Simulation summary

rev-vdW-DF2 gives Ti(cyclo[CCHCHCHCH]) adsorbed on Si-terminated C54-TiSi2(111) precovered with 2.2 Ti(Cp) per nm² (1.82 nm² cell) a shortest bond from adsorbate Ti to surface Si of 2.62 Å, a shortest bond from adsorbate Ti to surface Ti of 2.69 Å, a shortest bond from adsorbate C to surface Si of 1.89 Å, a longest Ti-C bond length within the adsorbate of 2.42 Å and a longest C-C bond length within the adsorbate of 1.44 Å.